| compound | symmetry | system | functional | net spin moment [Bohr magnetons per atom] |
|---|---|---|---|---|
| oP10-CrB4 | - | (001) face, 4.2-Å-thick slab | BEEF-vdW | 0.22 |
| tetragonal TaMn4Al3 | P4/mmm | - | HISS | 1.61 |